DFT results

V2Ru4ZnSn in P4/mmm (element: Sn) was studied in harmonic phonons in HSE06 (as a correction to r²SCAN's), where its HSE06 frequency of the softest zone-centre optic mode (negative when imaginary) equals 117 cm-1, its highest zone-centre mode wavenumber from HSE06 neglecting LO/TO splitting equals 321 cm-1, its wavenumber of the softest cell-doubling phonon with the HSE06 hybrid functional (negative when imaginary) equals 92 cm-1, its wavenumber of the largest imaginary mode at the HSE06 level (written as negative, 0 if absent) equals 0 cm-1, its highest phonon wavenumber from the HSE06 hybrid functional equals 339 cm-1 and its average phonon frequency (HSE06) equals 201 cm-1.
TiGeO4 in Cmmm was studied in harmonic phonons in HSE06 (as a correction to r²SCAN's), where its HSE06 frequency of the softest zone-centre optic mode (negative when imaginary) equals 123 cm-1, its highest zone-centre mode wavenumber from HSE06 neglecting LO/TO splitting equals 841 cm-1, its wavenumber of the softest cell-doubling phonon with the HSE06 hybrid functional (negative when imaginary) equals 104 cm-1, its wavenumber of the largest imaginary mode at the HSE06 level (written as negative, 0 if absent) equals 0 cm-1, its highest phonon wavenumber from the HSE06 hybrid functional equals 854 cm-1 and its average phonon frequency (HSE06) equals 423 cm-1.
Within harmonic phonons in HSE06 (as a correction to r²SCAN's), LiPaO3 in R3c (element: O) is found to have a HSE06 frequency of the softest zone-centre optic mode (negative when imaginary) of 62 cm-1, a highest zone-centre mode wavenumber from HSE06 neglecting LO/TO splitting of 779 cm-1, a wavenumber of the softest cell-doubling phonon with the HSE06 hybrid functional (negative when imaginary) of -43 cm-1, a wavenumber of the largest imaginary mode at the HSE06 level (written as negative, 0 if absent) of -43 cm-1 and a highest phonon wavenumber from the HSE06 hybrid functional of 779 cm-1.
Within harmonic phonons in HSE06 (as a correction to r²SCAN's), Si2B2O7 in Pmn21 is found to have a HSE06 frequency of the softest zone-centre optic mode (negative when imaginary) of 90 cm-1, a highest zone-centre mode wavenumber from HSE06 neglecting LO/TO splitting of 1380 cm-1, a wavenumber of the softest cell-doubling phonon with the HSE06 hybrid functional (negative when imaginary) of 55 cm-1, a wavenumber of the largest imaginary mode at the HSE06 level (written as negative, 0 if absent) of 0 cm-1, a maximum phonon frequency (HSE06) of 1394 cm-1 and an average phonon frequency (HSE06) of 636 cm-1.